{"compound": "the gas-phase dissociative ionization e⁻ + GeMe2(CF3) → GeMe2 + CF3⁺ + 2 e⁻", "method": "r²SCAN-D4//ωB97X-D3(BJ)", "remark": "not checked against measurements; a structure keeps a stray imaginary mode", "0 K thermochemical threshold energy [eV]": 11.26}
{"compound": "dissociative electron ionisation of an isolated SrI molecule (products: Sr, I⁺, 2 e⁻)", "method": "CCSD(T)//ωB97X-D3(BJ)", "remark": "not checked against measurements; the neutral has a lower form", "0 K thermochemical threshold energy [eV]": 13.01}
{"compound": "gas-phase ion-pair formation e⁻ + Mo(MeCp)(CO)2(NO) → Mo(MeCp)(CO)2⁺ + NO⁻ + e⁻", "method": "B2GP-PLYP-D3(BJ)//ωB97X-D3(BJ)", "remark": "not checked against measurements; a ground state's spin is unsure", "0 K thermochemical threshold energy [eV]": 10.88}
{"compound": "gas-phase dissociative ionization e⁻ + ReO2(NMe2) → ReO(NMe2) + O⁺ + 2 e⁻", "method": "ωB97M-V//ωB97X-D3(BJ)", "remark": "not checked against measurements", "0 K thermochemical threshold energy [eV]": 20.90}
{"compound": "gas-phase dissociative ionization e⁻ + RhMeF2 → RhF2⁺ + CH3 + 2 e⁻", "method": "B2GP-PLYP-D3(BJ)//ωB97X-D3(BJ)", "remark": "not checked against measurements", "0 K thermochemical threshold energy [eV]": 12.57}
{"compound": "gas-phase electron-impact dissociative ionization e + SiBr4 → SiBr3⁺ + Br + 2e", "method": "CCSD(T)//ωB97X-D3(BJ)", "remark": "not checked against measurements", "0 K thermochemical threshold energy [eV]": 11.32}
{"compound": "gas-phase electron-impact dissociative ionization e + In(SiH3)2 → In(SiH3)⁺ + SiH3 + 2e", "method": "ωB97M-V//ωB97X-D3(BJ)", "remark": "not checked against measurements", "0 K thermochemical threshold energy [eV]": 8.47}
{"compound": "the gas-phase dissociative electron attachment e⁻ + Mo(NtBu)F → MoF + NtBu⁻", "method": "ωB97M-V//ωB97X-D3(BJ)", "remark": "not checked against measurements", "0 K thermochemical threshold energy [eV]": 4.39}
{"compound": "gas-phase electron-impact dissociative ionization e + GeClBr2 → GeClBr⁺ + Br + 2e", "method": "ωB97M-V//ωB97X-D3(BJ)", "remark": "not checked against measurements", "0 K thermochemical threshold energy [eV]": 11.18}
{"compound": "the gas-phase dissociative ionization e⁻ + ClO3F → ClO3 + F⁺ + 2 e⁻", "method": "PBE0-D3(BJ)//ωB97X-D3(BJ)", "remark": "not checked against measurements", "0 K thermochemical threshold energy [eV]": 20.08}
{"compound": "reaction BBr2(SH)(g) + e⁻ → BBr2⁺(g) + SH⁻(g) + e⁻", "method": "PBE0-D3(BJ)//ωB97X-D3(BJ)", "remark": "not checked against measurements", "0 K thermochemical threshold energy [eV]": 9.42}
{"compound": "the gas-phase dissociative ionization e⁻ + GeCl3(OAc) → GeCl2(OAc)⁺ + Cl + 2 e⁻", "method": "PBE0-D3(BJ)//ωB97X-D3(BJ)", "remark": "not checked against measurements", "0 K thermochemical threshold energy [eV]": 10.89}
{"compound": "gas-phase dissociative electron attachment e⁻ + SnHMe → SnH⁻ + CH3", "method": "CCSD(T)//ωB97X-D3(BJ)", "remark": "not checked against measurements", "0 K thermochemical threshold energy [eV]": 1.13}
{"compound": "gas-phase dissociative electron attachment e⁻ + ZrCpH → ZrCp + H⁻", "method": "PBE0-D3(BJ)//ωB97X-D3(BJ)", "remark": "not checked against measurements; a ground state's spin is unsure", "0 K thermochemical threshold energy [eV]": 2.41}
{"compound": "gas-phase dissociative electron attachment e⁻ + Mo(NtBu)(NH2) → Mo(NH2) + NtBu⁻", "method": "PBE0-D3(BJ)//ωB97X-D3(BJ)", "remark": "not checked against measurements; a structure keeps a stray imaginary mode", "0 K thermochemical threshold energy [eV]": 4.32}
{"compound": "TiClBr2 + Br⁻ channel of DEA to gaseous TiClBr3", "method": "ωB97M-V//ωB97X-D3(BJ)", "remark": "not checked against measurements; unsure, as CCSD(T) disagrees", "0 K thermochemical threshold energy [eV]": -0.39}